DFT results

| Crystal | System | Theory | Remark | Result |
|---|---|---|---|---|
| 0°-aligned MoSe2/MoSe2 bilayer (bottom layer AbA, top layer BcB) | P⊥ = 0.5 GPa, sites bottom → top, anions uppercase | HSE06 on r2SCAN+rVV10 geometries | not checked against measurements | energy of the valence band top at the Gamma point measured from the vacuum level above -5.563 eV; projected weight of the highest-energy valence band state on layer 1 from the bottom 47 %; projected weight of the highest-energy valence band state on layer 2 from the bottom 53 %; conduction band minimum at K relative to the top vacuum level -3.866 eV; contribution of layer 1 from the bottom to the conduction band minimum 100 %; contribution of layer 2 from the bottom to the conduction band minimum 0.00 % |
| InGaZnO4 in a low-density amorphous state at 5.24 g/cm³ | Zn atom (with a share of the trapped electrons; neighbours O at 1.91 and 1.97 Å; nearest metal In at 2.63 Å; 1.79 Å from the defect) at an O vacancy (charge 0; the missing O was bonded to 1 In and 3 Zn; nearest metals Zn at 1.8 Å, In at 1.9 Å, Zn at 2.3 Å and Zn at 2.7 Å) | r2SCAN ΔSCF | not checked against measurements; a learned potential made the glass | core-electron binding energy shift ΔCEBE of Zn 2p from the Zn mean in the defect-free film 0.42 eV |
| cleavage of the Al–Sb bond by H3PO4 in water for the Al(OH)2(H2O)-SbH2 cluster model of AlSb | microsolvated by 3 extra waters, 1 mol/L etchant, metal binds the entering ligand first | ωB97M-V/SMD//B3LYP-D4 | this method missed its lab check; includes the metal's uptake of water; the metal may hold too few waters | relative electronic energy of the pre-reactive complex (separated reactants set to zero) -84.3 kJ mol⁻¹; ΔE_elec of TS1 (Al-O formation) vs. separated reactants -58.6 kJ mol⁻¹; electronic energy of intermediate I1 (bond retained, non-aqua ligand newly attached to the metal) measured from the separated-reactant limit -126.0 kJ mol⁻¹; electronic energy of TS2 (Al-Sb bond cleavage) relative to the separated reactants -84.1 kJ mol⁻¹; electronic energy of the second intermediate relative to the separated reactants (with the bond broken and a new group other than water on the metal) -88.6 kJ/mol; electronic energy of the hydrogen-transfer transition state (TS3) referenced to the infinitely separated reactants -73.9 kJ mol⁻¹ |
| the gas-phase reaction SiH2Br2 + H2O → SiH2Br(OH) + HBr | - | transition-state theory on r2SCAN-D4//PBE0-D3(BJ) | not checked against measurements; the barrier from the reactants' complex may be much higher | log10(k′/s⁻¹), with k′ the pseudo-first-order rate constant at 100 Pa co-reactant and 200 °C -1.7; log10(k′/s⁻¹), with k′ the pseudo-first-order rate constant at 100 Pa co-reactant and 300 °C -1.0; log10(k′/s⁻¹), with k′ the pseudo-first-order rate constant at 100 Pa co-reactant and 400 °C -0.4 |
| OH-terminated a-WO3 (4.1 OH/nm²) as a model for tungsten native oxide | reaction [C5H13O2Si]* + Ru(tmm)(CO)3 → [C5H13O2Si]Ru(tmm)(CO)2* + CO (Ru(tmm)(CO)3 = tricarbonyl(trimethylenemethane)ruthenium) at a full inhibitor layer of trimethoxy(propyl)silane (bound by Si(nPr)(OMe)3 + H* → SiC5H13O2* + CH4O; 2.0 per nm²), less one molecule per cell,, A = 1.46 nm² per cell | r2SCAN+rVV10 | an unconfirmed saddle; one patch of a glass that a learned potential made | transition-state Ru–O distance (reacting atoms) 2.67 angstrom; transition-state Ru–C distance (reacting atoms) 2.75 angstrom |
| V_O-2H complex in a-InGaZnO with In:Ga:Zn = 1:1:4 | EF = CBM, chemical-potential references ½O2, ½H2 | DD-PBE0 | a learned potential made the glass; not checked against measurements | σ of the defect formation energy E^f over all sampled sites for q = +2 0.33 eV; σ of the defect formation energy E^f over all sampled sites for q = 0 0.42 eV |
| Ta at the Ru(0001)/TiN(111) coincidence interface with N-terminated TiN | 1 solute per 1.01 nm², 16:13 surface unit cell match, twist angle 13.9°, TiN strain 0.3% and 0.3% | r²SCAN | not checked against measurements; an idealized interface, with no sites tried inside the TiN | lowest segregation energy, referenced to a substitutional site in bulk Ru (negative values favour segregation) -1.79 eV |
| a-Si3N4 with 4.3 NH2/nm² and 4.3 NH/nm² | reaction [C6H4N3]* + HfCl4 → Cl* + [C6H4N3]HfCl3 at a full inhibitor layer of benzotriazole (bound by benzotriazole + NH2* → C6H4N3* + NH3; 3.4 per nm²), less one molecule per cell,, 1.16 nm² periodic slab, gas held at 10 Pa | transition-state theory on optB88-vdW//r2SCAN+rVV10 | not checked against measurements; an unconfirmed saddle; its edge-sharing tetrahedra may be unusually reactive; one patch of a glass that a learned potential made; the slab has a lower form; with estimated vibrations | log10 of the site-normalized net reaction rate in s⁻¹ at 150 °C, with competing channels neglected -0.7; log10 of the site-normalized net reaction rate in s⁻¹ at 250 °C, with competing channels neglected 2.1; log10 of the site-normalized net reaction rate in s⁻¹ at 350 °C, with competing channels neglected 2.5 |